Within HSE06 on r²SCAN geometries, an In atom (neighbours O at 2.13, 2.16, 2.19, 2.22, 2.25 and 2.37 Å; nearest metal In at 3.26 Å; 2.53 Å from the defect) at interstitial H (charge +1; as a hydroxyl; nearest metals In at 2.5 Å, In at 2.7 Å, In at 2.7 Å, In at 2.8 Å and In at 2.9 Å) in amorphous ternary oxide containing indium and gallium in a mole ratio of 2 to 1 (remark: such values missed their lab check, which had only other elements; a learned potential made the glass) is found to have a QCC C_Q for In-115 of 190 MHz and an EFG asymmetry parameter η of 0.47.
Within HSE06 on r²SCAN geometries, an In atom (bonded to 6 O; 2.94 Å from the defect) at interstitial H (charge -1; as H on metal; nearest metals In at 1.7 Å, In at 2.2 Å, In at 2.6 Å, In at 2.8 Å and In at 2.9 Å) in a-In2O3 (remark: such values missed their lab check, which had only other elements; a learned potential made the glass; usually not the lowest form at this charge) is found to have a QCC C_Q for In-115 of -138 MHz.
Within LAK on r²SCAN geometries, an In atom (with a share of the trapped electrons; neighbours O at 2.21, 2.26, 2.27 and 2.44 Å; nearest metal Zn at 2.73 Å; 2.05 Å from the defect) at an O vacancy (charge 0; the missing O was bonded to 2 In and 1 Zn; nearest metals Zn at 1.7 Å, In at 2.1 Å, In at 2.5 Å, Zn at 2.7 Å and In at 3.0 Å) in amorphous ternary oxide containing indium and zinc in a mole ratio of 5 to 1 (remark: such values missed their lab check, which had only other elements; a learned potential made the glass; it may ionize in a larger cell) is found to have a QCC C_Q for In-115 of 232 MHz and an EFG asymmetry parameter η of 0.81.
Within r2SCAN meta-GGA, an In atom (bonded to 5 O; 3.32 Å from the defect) at interstitial H (charge +1; as a hydroxyl; nearest metals In at 2.6 Å, Ga at 2.7 Å, In at 2.7 Å, In at 2.9 Å and In at 3.0 Å) in amorphous In-Ga-Zn oxide (In:Ga:Zn = 3:1:1) (remark: such values missed their lab check, which had only other elements; a learned potential made the glass) is found to have a QCC C_Q for In-115 of 161 MHz and an EFG asymmetry parameter η of 0.40.
Within HSE06 on r²SCAN geometries, an In atom (bonded to 5 O; 3.78 Å from the defect) at interstitial H (charge +1; as a hydroxyl; nearest metals In at 2.5 Å, In at 2.7 Å, In at 2.9 Å, In at 3.2 Å and In at 3.3 Å) in amorphous ternary oxide containing indium and gallium in a mole ratio of 3 to 1 (remark: such values missed their lab check, which had only other elements; a learned potential made the glass) is found to have a QCC C_Q for In-115 of 330 MHz.
Within HSE06 on r²SCAN geometries, an In atom (bonded to 5 O at 2.10 to 2.32 Å) in amorphous In-Ga-Zn-O (In:Ga:Zn = 10:1:1) (defect-free, quenched sample 5) (remark: such values missed their lab check, which had only other elements; a learned potential made the glass) is found to have a QCC C_Q for In-115 of 76 MHz.
An In atom (bonded to 6 O; 3.94 Å from the defect) at an O vacancy holding one H (charge +1; as H on metal; the missing O was bonded to 3 In and 1 Zn; nearest metals Zn at 2.0 Å, In at 2.1 Å, In at 2.2 Å, In at 2.8 Å and In at 3.5 Å) in amorphous ternary oxide containing indium and zinc in a mole ratio of 2 to 1 was studied in HSE06 on r²SCAN geometries (remark: such values missed their lab check, which had only other elements; a learned potential made the glass), where its QCC C_Q for In-115 equals 235 MHz.
Within LAK on r²SCAN geometries, an In atom (bonded to 6 O; to 5 O without the defect; 3.79 Å from the defect) at interstitial H (charge -1; as H on metal; nearest metals In at 1.7 Å, In at 3.0 Å, Ga at 3.1 Å, Ga at 3.3 Å and Ga at 3.6 Å) in amorphous In-Ga-Zn oxide (In:Ga:Zn = 2:3:1) (remark: such values missed their lab check, which had only other elements; a learned potential made the glass; usually not the lowest form at this charge) is found to have a QCC C_Q for In-115 of -314 MHz.
An In atom (bonded to 6 O at 2.15 to 2.36 Å) in amorphous In-Ga-Zn oxide (In:Ga:Zn = 3:2:1) (defect-free, quenched sample 8) was studied in HSE06 on r²SCAN geometries (remark: such values missed their lab check, which had only other elements; a learned potential made the glass), where its QCC C_Q for In-115 equals -257 MHz.
An In atom (bonded to 5 O; 2.45 Å from the defect) at an O vacancy (charge +2; the missing O was bonded to 3 In and 1 Zn; nearest metals In at 2.2 Å, Zn at 2.2 Å, In at 2.5 Å, In at 2.5 Å and Zn at 3.2 Å) in amorphous ternary oxide containing indium and zinc in a mole ratio of 1 to 2 was studied in HSE06 on r²SCAN geometries (remark: such values missed their lab check, which had only other elements; a learned potential made the glass; includes a lasting rearrangement of the glass; the sign means little, as η is near 1), where its QCC C_Q for In-115 equals 274 MHz.